{"compound": "rhombohedral gallium monosulfide (GaS)", "space_group": "R-3m, rhombohedral", "system": "-1.2% biaxial strain in the (0001) plane", "method": "LDA", "directional harmonic mean hole mass ⟨1/mh*⟩⁻¹ [m₀]": 0.381, "strain energy per atom [meV atom⁻¹]": 2.754, "⟨σ∥⟩ (tension positive) [GPa]": -1.822}
{"compound": "rhombohedral InGa₂AlO₆", "space_group": "R3, rhombohedral", "system": "-0.5% biaxial strain in the (0001) plane", "method": "PBE", "remark": "doubtful", "directional harmonic mean hole mass ⟨1/mh*⟩⁻¹ [m₀]": 1.619}
{"compound": "Ga3AlB2N6", "space_group": "Cm", "system": "at 8 GPa", "method": "PBEsol", "directional harmonic mean hole mass ⟨1/mh*⟩⁻¹ [m₀]": 0.703}
{"compound": "trigonal Hf₃ZrS₄Se₄", "space_group": "P3m1, trigonal", "method": "PBE", "directional harmonic mean hole mass ⟨1/mh*⟩⁻¹ [m₀]": 0.295}
{"compound": "Ca4IBr7", "space_group": "Cm", "method": "TPSS", "directional harmonic mean hole mass ⟨1/mh*⟩⁻¹ [m₀]": 1.637}
{"compound": "monoclinic chromium diiodide (CrI₂)", "space_group": "P2₁, monoclinic", "system": "+4.5% biaxial strain in the (010) plane", "method": "r²SCAN+D3(BJ)", "remark": "doubtful", "directional harmonic mean hole mass ⟨1/mh*⟩⁻¹ [m₀]": 2.165}
{"compound": "monoclinic KBiZr₂O₆", "space_group": "C2/m, monoclinic", "system": "+1.5% biaxial strain in the (010) plane", "method": "PBE", "directional harmonic mean hole mass ⟨1/mh*⟩⁻¹ [m₀]": 0.698, "strain energy per atom [meV atom⁻¹]": 3.993, "⟨σ∥⟩ (tension positive) [GPa]": 2.270}
{"compound": "orthorhombic SiGe", "space_group": "Imm2, orthorhombic", "system": "-0.5% biaxial strain in the (010) plane", "method": "vdW-DF2", "directional harmonic mean hole mass ⟨1/mh*⟩⁻¹ [m₀]": 0.149}
{"compound": "tetragonal Sr₂TiPbO₆", "space_group": "P4/mmm, tetragonal", "method": "PBE", "remark": "doubtful: the gap is so narrow that the bands may be inverted", "directional harmonic mean hole mass ⟨1/mh*⟩⁻¹ [m₀]": 0.553}
{"compound": "monoclinic InAl₃O₆", "space_group": "Pm, monoclinic", "method": "PBE", "directional harmonic mean hole mass ⟨1/mh*⟩⁻¹ [m₀]": 3.025}
{"compound": "orthorhombic YScAlN₃", "space_group": "Imm2, orthorhombic", "method": "optB88-vdW", "directional harmonic mean hole mass ⟨1/mh*⟩⁻¹ [m₀]": 0.392}
{"compound": "monoclinic Mo₄SSeTe₆", "space_group": "Pm, monoclinic", "system": "-1% uniaxial strain along [010]", "method": "r²SCAN+D3(BJ)", "directional harmonic mean hole mass ⟨1/mh*⟩⁻¹ [m₀]": 1.439, "strain energy per atom [meV atom⁻¹]": 1.109, "uniaxial stress (tension positive) [GPa]": -1.427}
{"compound": "tetragonal zirconium titanate (ZrTiO₄)", "space_group": "P-4m2, tetragonal", "method": "PBEsol", "remark": "doubtful", "directional harmonic mean hole mass ⟨1/mh*⟩⁻¹ [m₀]": 1.522}
{"compound": "Al4P3As", "space_group": "Amm2", "system": "-1% biaxial strain in the (001) plane", "method": "PBE", "directional harmonic mean hole mass ⟨1/mh*⟩⁻¹ [m₀]": 0.305, "strain energy per atom [meV atom⁻¹]": 1.722, "⟨σ∥⟩ (tension positive) [GPa]": -1.259}
{"compound": "monoclinic SnSiO₄", "space_group": "C2, monoclinic", "system": "-0.8% uniaxial strain along [010]", "method": "LDA", "remark": "doubtful", "directional harmonic mean hole mass ⟨1/mh*⟩⁻¹ [m₀]": 4.746}
{"compound": "monoclinic SnGe₃Si₂N₈", "space_group": "Pm, monoclinic", "system": "+6.75% shear strain between [001] and [010]", "method": "PBEsol", "remark": "doubtful", "directional harmonic mean hole mass ⟨1/mh*⟩⁻¹ [m₀]": 1.851}
{"compound": "orthorhombic Pb₂SnTiO₆", "space_group": "Pmm2, orthorhombic", "method": "r2SCAN", "directional harmonic mean hole mass ⟨1/mh*⟩⁻¹ [m₀]": 0.642}
{"compound": "rhombohedral Zn₂SnGeO₆", "space_group": "R3, rhombohedral", "system": "+0.75% biaxial strain in the (0001) plane", "method": "r2SCAN", "directional harmonic mean hole mass ⟨1/mh*⟩⁻¹ [m₀]": 2.559, "strain energy per atom [meV atom⁻¹]": 1.483, "⟨σ∥⟩ (tension positive) [GPa]": 3.164}
{"compound": "trigonal TiSi₃C₄", "space_group": "P3m1, trigonal", "system": "-1.5% uniaxial strain along [11-20]", "method": "GFN1-xTB (tight binding)", "directional harmonic mean hole mass ⟨1/mh*⟩⁻¹ [m₀]": 1.302, "strain energy per atom [meV atom⁻¹]": 2.396, "uniaxial stress (tension positive) [GPa]": -4.518}
{"compound": "orthorhombic Y₂InN₃", "space_group": "Immm, orthorhombic", "method": "MS2", "remark": "doubtful", "directional harmonic mean hole mass ⟨1/mh*⟩⁻¹ [m₀]": 0.616}
{"compound": "Rb2BiNbO6", "space_group": "Fm-3m", "method": "rSCAN", "remark": "doubtful", "directional harmonic mean hole mass ⟨1/mh*⟩⁻¹ [m₀]": 1.444}
{"compound": "orthorhombic lead sulphide (PbS)", "space_group": "Cmcm, orthorhombic", "method": "r2SCAN", "directional harmonic mean hole mass ⟨1/mh*⟩⁻¹ [m₀]": 0.226, "expt.": "PbS (Fm-3m): hole mass = 0.1 m_e"}
{"compound": "Pb3ZnS2Se2", "space_group": "Cm", "method": "LDA", "directional harmonic mean hole mass ⟨1/mh*⟩⁻¹ [m₀]": 0.615}
{"compound": "monoclinic SnSi₅Ge₆", "space_group": "Cm, monoclinic", "system": "+1% uniaxial strain along [010]", "method": "GFN1-xTB (tight binding)", "remark": "doubtful: the gap is so narrow that the bands may be inverted", "directional harmonic mean hole mass ⟨1/mh*⟩⁻¹ [m₀]": 0.195}